- ordered Sn0.5Si0.5C (P63mc, no. 186), -1.5% [11-20] uniaxial strain: DFT (PBEsol) directional harmonic mean hole mass ⟨1/m_h*⟩⁻¹ 0.499 m₀, energy difference ΔE with respect to the unstrained lattice 2.992 meV atom⁻¹, uniaxial normal stress (compression negative) -4.731 GPa
- SnGeSi2O8 (Imm2, no. 44), -2% isotropic strain within the (001) plane: DFT (PBEsol) directional harmonic mean hole mass ⟨1/m_h*⟩⁻¹ 1.242 m₀, energy difference ΔE with respect to the unstrained lattice 10.11 meV atom⁻¹, mean in-plane stress σ_∥ (positive = tensile) -8.558 GPa
- ZnMnCl2Br2 (C2/m, no. 12): DFT (LDA) (remark: doubtful) directional harmonic mean hole mass ⟨1/m_h*⟩⁻¹ 1.035 m₀
- InYBa2Se5 (Cmc21, no. 36), -1% isotropic strain within the (001) plane: DFT (PBEsol) directional harmonic mean hole mass ⟨1/m_h*⟩⁻¹ 0.428 m₀, energy difference ΔE with respect to the unstrained lattice 1.190 meV atom⁻¹, mean in-plane stress σ_∥ (positive = tensile) -0.637 GPa
- In2Sc2YN5 (R3m, no. 160), +3% isotropic strain within the (0001) plane: DFT (PBE) directional harmonic mean hole mass ⟨1/m_h*⟩⁻¹ 0.617 m₀, energy difference ΔE with respect to the unstrained lattice 26.01 meV atom⁻¹, mean in-plane stress σ_∥ (positive = tensile) 10.54 GPa
- ordered Ge0.25Si0.75O2 (P2/m, no. 10), same cell size and shape as SnSi3O8: DFT (r2SCAN) directional harmonic mean hole mass ⟨1/m_h*⟩⁻¹ 1.333 m₀, polycrystalline shear modulus in the Voigt-Reuss-Hill approximation 166.8 GPa, VRH Young's modulus 392.2 GPa, polycrystalline Poisson's ratio ν (Hill average) 0.176, longitudinal sound velocity v_l (polycrystalline) 9.723 km s⁻¹
- AlScY2N4 (I4/mmm, no. 139): mBJ directional harmonic mean hole mass ⟨1/m_h*⟩⁻¹ 0.425 m₀
- ZnSiCl6 (R-3, no. 148): PBEsol+D3 (remark: doubtful) directional harmonic mean hole mass ⟨1/m_h*⟩⁻¹ 2.231 m₀
- Al4Ga3InN8 (Cm, no. 8), uniaxial ε_[001] = +1.5%, ε_⊥ = 0: DFT (PBEsol) directional harmonic mean hole mass ⟨1/m_h*⟩⁻¹ 0.738 m₀, energy difference ΔE with respect to the unstrained lattice 2.532 meV atom⁻¹, uniaxial normal stress (compression negative) 4.915 GPa
- ordered WSe1.75Te0.25 (Cm, no. 8), +1.2% isotropic strain within the (100) plane: GFN1-xTB (tight binding) directional harmonic mean hole mass ⟨1/m_h*⟩⁻¹ 0.807 m₀, energy difference ΔE with respect to the unstrained lattice 3.115 meV atom⁻¹, mean in-plane stress σ_∥ (positive = tensile) 2.169 GPa
- AlFeBi2O6 (Pmm2, no. 25): r2SCAN+rVV10 (remark: not the ground state; doubtful) directional harmonic mean hole mass ⟨1/m_h*⟩⁻¹ 3.397 m₀
- TiSiO4 (F-43m, no. 216), at 5 GPa: DFT (PBE) (remark: doubtful) directional harmonic mean hole mass ⟨1/m_h*⟩⁻¹ 1.639 m₀
- ordered W0.25Mo0.75S2 (P-6m2, no. 187), -0.75% [11-20] uniaxial strain: DFT (LDA) directional harmonic mean hole mass ⟨1/m_h*⟩⁻¹ 0.736 m₀
- Al2YScN4 (P-42m, no. 111): rVV10 directional harmonic mean hole mass ⟨1/m_h*⟩⁻¹ 2.398 m₀
- Ti2CaBaO6 (P4mm, no. 99), -3% isotropic strain within the (001) plane: DFT (PBE) directional harmonic mean hole mass ⟨1/m_h*⟩⁻¹ 1.521 m₀, energy difference ΔE with respect to the unstrained lattice 8.266 meV atom⁻¹, mean in-plane stress σ_∥ (positive = tensile) -3.460 GPa
- HfAl2BaO6 (P4/mmm, no. 123): optB86b-vdW (remark: doubtful) directional harmonic mean hole mass ⟨1/m_h*⟩⁻¹ 1.934 m₀